Computed values

compound & symmetry & system & theory & remark & result & experiment \\
\hline
strontium titanium trioxide & R-3, rhombohedral & - & DFT (r2SCAN) & - & min. optical phonon freq. at Γ (imag. as negative) 135.0 cm^-1; average ε_∞ 4.293; mean long-wavelength refractive index 2.072; optical birefringence (extraordinary minus ordinary) -0.200 & SrTiO3 (Pm-3m): electronic permittivity 6.2 (from n squared); SrTiO3 (cubic, Pm-3m): refractive index 2.409 (at 589 nm, synthetic); SrTiO3 (phase not stated): size of the birefringence 0.001 (single crystal, 99% 18O-substituted, ferroelectric, approximate low-temperature maximum, zero field, rotating analyzer) \\
Ti2GaGe3 & Amm2 & +1.6% biaxial strain in the (001) plane & PET-OMAD-S (machine-learned potential) & without LO-TO splitting & highest optical phonon frequency at Γ 268 cm^-1 & - \\
Ti4O & Pm-3m, cubic & - & DFT (PBEsol) & - & volume per atom 13.9 Å³/atom & - \\
MgSbS2Br & C2/m & - & DFT (PBEsol) & without LO-TO splitting & highest optical phonon frequency at Γ 344 cm^-1 & - \\
Cu3SrBa2O6 & C2/m, monoclinic & biaxially strained by +1.6% in the (100) plane & DFT (PBEsol) & - & E(ε) − E(0) 5.168 meV/atom; mean in-plane stress (negative in compression) 3.572 GPa & - \\
Mo6Ta2W & P-31m, trigonal & - & DFT (PBEsol) & - & formation energy from the elements -0.08 eV/atom & - \\
CaBaLi2As2 & P-3m1, trigonal & fixed Li2BaCaP2 cell & PBE0 & - & theoretical direct gap E_g,dir 2.203 eV & - \\
CaAgCu4 & F-43m & - & PET-MAD-S 1.6 (machine-learned potential) & - & bulk modulus K 79 GPa & - \\